atomic H adsorbed on amorphous SiO2 with 4.1 F per nm² (coverage 0.69 per nm²) was studied in rev-vdW-DF2//r²SCAN+rVV10 (remark: not checked against measurements; distant slab atoms move, so it may depend on the cell's size; one small patch, and a learned potential made the glass; the surface is metastable, as it has a lower form; a bond of the surface opens), where its adsorbate binding energy Eb (more negative = stronger binding) equals -0.49 eV and its Ead referenced to 0.5 H2 equals 1.93 eV.
Within rev-vdW-DF2, Se on S's site in free-standing monolayer 1T-SnS2 (remark: not checked against measurements) is found to have a formation energy in the 0 charge state from solid Se and α-S of 0.18 eV.
Within PBE0-D3(BJ), the gas-phase reaction TiCp(NMe2)3 → TiCpH(NMe2)2 + MeN=CH2 (remark: not checked against measurements) is found to have an enthalpy of reaction at 298 K of 177.9 kJ/mol and a ΔrS(298 K, 1 bar) of 173 J/(mol K).
Within r²SCAN-D4//ωB97X-D3(BJ), the gas-phase dissociation RhCp(C2Me2)(CO) → RhCp(CO) + MeC≡CMe (C2Me2: 2-butyne) (remark: not checked against measurements; a ground state's spin is unsure) is found to have a D_0 of 2.07 eV.
Within CCSD(T)//ωB97X-D3(BJ), the ionizing collision of an electron with a free AsFCl2 molecule producing AsFCl + Cl⁺ + 2e (remark: not checked against measurements) is found to have a reaction threshold energy from thermochemistry at 0 K of 16.19 eV.
A Ga atom (bonded to 4 O; 3.98 Å from the defect) at an O vacancy holding one H (charge -1; as H on metal; the missing O was bonded to 2 In and 2 Zn; nearest metals In at 1.7 Å, Zn at 1.8 Å, In at 2.1 Å, Zn at 2.3 Å and Ga at 3.4 Å) in amorphous InGaZnO4 of low density (5.24 g/cm³) was studied in r2SCAN (remark: such values missed their lab check; a learned potential made the glass; it may ionize in a larger cell; metals trap two of the electrons, and in HSE06 such forms are almost never as stable as charge +1), where its ⁷¹Ga NMR quadrupolar coupling parameter C_Q equals 5.5 MHz and its EFG asymmetry parameter η equals 0.78.
Within HSE06 on r²SCAN geometries, an extra Co atom in hydrogenated amorphous silicon carbonitride (SiCN:H) with 39% H (mean over cells' lowest sites) (remark: not checked against measurements; the glass is a bond-switching model; this method may prefer other sites) is found to have a (2+/1+) CTL above the VBM of 0.85 eV and an acceptor ionization energy (0/1−) of 3.34 eV.
a pair of neutral Sr and Sn atoms in vacuum (lowest electronic state found, relative to the separate atoms) was studied in scalar-relativistic CCSD(T) (remark: not checked against measurements), where its interaction potential at an internuclear distance of 0.4 Å equals 5331.5 eV, its interaction potential at an internuclear distance of 0.45 Å equals 3776.2 eV, its interaction potential at an internuclear distance of 0.5 Å equals 2767.8 eV, its interaction potential at an internuclear distance of 0.6 Å equals 1599.5 eV, its interaction potential at an internuclear distance of 0.7 Å equals 965.6 eV and its interaction potential at an internuclear distance of 0.8 Å equals 583.0 eV.